{"compound": "cleavage of the Ge–Si bond by HF in water for the GeHF₂-SiH₃ cluster model of SiGe", "system": "3 further explicit waters, etchant at 1 mol/L, an alternative to the lowest path found, associative path", "method": "ωB97M-V/SMD//B3LYP-D4", "remark": "this method missed its lab check; ωB97M-V's barriers for Ge and SiGe are far above those from measured etch rates", "activation free energy at 25 °C (largest rise from the reactants or any earlier minimum) [kJ/mol]": 189.5}